{"compound": "Mo1 S1 Se1", "space_group": "P-3m1, #164", "system": "free-standing 2D crystal, number of layers: 3", "method": "LDA (VWN)", "calculated lowest direct bandgap [eV]": 1.611}
{"compound": "Na2 S3", "space_group": "Cmc2_1, #36", "method": "r2SCAN", "E_f [eV/atom]": -0.82, "expt.": "Na2 S3 (phase not stated): formation enthalpy -103.4 kcal/mol (298 K)"}